Calculations on TaWMoC3 (R3) with PBEsol yield an E_f of -0.24 eV/atom.